compound & space group & system & functional & remark & result \\
\hline
bare monoclinic HfO2(-111) & - & Zr atom (in C6H18N3Zr; bonded to 3 N, and to 3 O of the surface) of the adsorbed product of the step Zr(NMe2)4 → Zr(NMe2)3* + NMe2*, coverage 0.76 per nm² & PBEsol ΔSCF on r²SCAN+rVV10 geometries & its lab check passed, but had no case like this; its calibration, in a metal, may not carry over; the product may have lower forms; less sure for a transition metal in a compound & Zr 3d5/2 BE (vs. E_vac of the adsorbate-free surface, one-point calibration to experiment) 186.00 eV \\
gaseous SeF2 & - & name: selenium difluoride & binary-encounter-Bethe (BEB) theory on G0W0 levels//ωB97X-D3(BJ) & not checked against measurements & peak position of the electron-impact ionization cross section 92 eV \\
O-site F dopant in amorphous InGaZnO (In/Ga/Zn = 3/1/2) & - & at an O site originally bonded to Ga at 1.80 Å, In at 2.07 Å, In at 2.24 Å & DD-PBE0 & a learned potential made the glass; not checked against measurements; one site in one model & Fermi level, counted upwards from the conduction band minimum, at which the ion takes two electrons and parts into a neutral O vacancy and a distant ion (charge +1) 0.03 eV \\
Cu & Fm-3m & cleavage through a sheet of Pd on Cu sites in the (100) plane, 3.92 Pd per nm² or 1 per 4 primitive cells of the plane, neutral cell, cut between atomic planes 1.79 Å apart & r²SCAN & - & tensile stress across the cleavage plane when rigidly opened by 2.2 Å 4.63 GPa \\
NH2/NH-terminated β-Si3N4(10-10) (4.5 NH2/nm², 4.5 NH/nm²) & - & etch step (*N)SiF3 + HF(g) → *NH + SiF4(g) (HF breaking the last Si-N back bond; once the site has reacted with 2 HF; the site also has a dative bond to *NH2), 1.32 nm² cell & transition-state theory on r²SCAN+rVV10 & this method missed its lab check on barriers & log10 of the elementary-step rate per free surface site in s⁻¹ from the gas at p = 1 Torr and T = 250 °C -0.5; log10 of the elementary-step rate per free surface site in s⁻¹ from the gas at p = 1 Torr and T = 600 °C 0.6; log10 of the rate constant in s⁻¹ for reaction from the adsorbed state at 25 °C -5.7; log10 of the rate constant in s⁻¹ for reaction from the adsorbed state at 250 °C 2.0; log10 of the rate constant in s⁻¹ for reaction from the adsorbed state at 600 °C 6.2 \\
Al(C2H5)2(dmap) adsorbed on Al/Cu-terminated η2-CuAl(001) (axes b < c < a) & - & dmap: 1-dimethylamino-2-propoxide & r²SCAN+rVV10//rev-vdW-DF2 & the same calculation in rev-vdW-DF2 missed its lab check & adsorption energy ΔE_ads (exothermic negative) -2.37 eV; energy of formation from Al(s), CH4(g), H2O(g), NH3(g) and H2(g) 4.20 eV \\
amorphous Ga-Zn oxide (Ga:Zn = 2:1) & - & O atom (bonded to 1 Ga and 3 Zn; 2.80 Å from the defect) at an O vacancy holding one H (charge +1; as H on metal; the missing O was bonded to 2 Ga and 2 Zn; nearest metals Ga at 2.2 Å, Zn at 2.4 Å, Ga at 2.4 Å, Zn at 2.6 Å and Ga at 3.5 Å) & LAK on r²SCAN geometries & such values missed their lab check; a learned potential made the glass & oxygen-17 quadrupolar coupling C_Q -2.19 MHz \\
2H-aluminum nitride & - & complex of an oxygen-for-nitrogen substitution and a zirconium-for-aluminum substitution, charge -1, spin 1/2, about Cs symmetry & HSE06 & - & total spin population on the Al atoms 0.26 electrons; total spin population on the N atoms 0.23 electrons; total spin population on the O atoms 0.01 electrons; total spin population on the Zr atoms 0.51 electrons \\
the reaction AlH3(N(CH3)3)* → AlH3* + N(CH3)3* on Mo(110) precovered with 3.6 N(CH3)2 per nm² & - & 1.12 nm² cell & r²SCAN+rVV10//rev-vdW-DF2 & the same calculation in rev-vdW-DF2 missed its lab check on clean surfaces' barriers; the layer rearranges into a higher form than its reference, and a lower one may exist; it may split as it lands; no saddle, and the path may rise further & forward barrier on the proposed reaction coordinate, measured from the adsorbed reactant 1.85 eV \\
gas-phase protolysis SiH3N(CH3)2 + HN(CH3)2 → SiH2(N(CH3)2)2 + H2 & - & - & ωB97X-D3(BJ) & - & ΔrS(298 K, 1 bar) -54.6 J/(mol K); zero-point energy correction to the reaction enthalpy -18.8 kJ mol⁻¹ \\
Ru(0001), with a quarter layer of O in hcp hollows (2×2) & - & band of the rock of CH3 bonded to C (the higher in wavenumber of 2 such; one mode per cell) at the reacting site after the step Pt(MeCp)Me3 → Pt(MeCp)Me2* + Me*, 1.0 nm² cell & rev-vdW-DF2 & not checked against measurements; the product may have lower forms & out-of-plane IR intensity per cell 2.4 km/mol \\
bare Rh(111) & - & ordered monolayer of the carboxylic acid C12H22O2 (R-COOH → RCOO* + ½ H2, R = undec-10-enyl), 4.02 molecules per nm², 1 per cell & rev-vdW-DF2 & this kind of calculation missed its lab check; such changes were mostly too negative & ΔΦ -1.16 eV \\
perovskite SrHfO3 with 1 In for Hf and 1 interstitial H in 8 formula units & - & lowest arrangement found, stress-free, space group P1, pseudocubic axes a ≤ b ≤ c, single domain at 0 K and fixed strain & r²SCAN+rVV10 with PBEsol's Born charges and ε∞ & this method missed its lab check & lowest principal value of the static dielectric constant κ 21.9; principal static dielectric constant ε2 (ε1 ≤ ε2 ≤ ε3) 25.3; largest principal component of the total (electronic + ionic) static dielectric tensor 28.5 \\
isolated Cu adatom on Ta(110) whose top layer contains Cr at a fraction of 1/4 & - & - & transition-state theory on r²SCAN+rVV10 with PBEsol's prefactor & not checked against measurements; the added element's arrangement is assumed & single-path hopping rate in the most favourable direction at 25 °C 9600 s⁻¹; single-path hopping rate in the most favourable direction at 100 °C 450000 s⁻¹; single-path hopping rate in the most favourable direction at 250 °C 3.6e+07 s⁻¹; single-path hopping rate in the most favourable direction at 400 °C 4.1e+08 s⁻¹ \\
NiCl2·(CH3)3CNH2 reactant complex preceding gas-phase protolysis to Ni((CH3)3CNH)Cl + HCl & - & triplet & PBE0-D3(BJ)//ωB97X-D3(BJ) & not checked against measurements & enthalpy change from the free reactants at 298 K -143.0 kJ mol⁻¹ \\
clean Al(111) & - & surface Al atom (bonded to 9 Al, and to B of the adsorbate; level with the adsorbate-free surface's top heavy atom; one of 2 alike) beside the adsorbed product of the step BCl3 → BCl2* + Cl*, coverage 0.91 per nm² & r²SCAN on r²SCAN+rVV10 geometries & the product may have lower forms & Al Bader charge (ground state) 0.55 e; atoms-in-molecules (AIM) charge on Al with the core vacancy present and its charge counted -1.04 e \\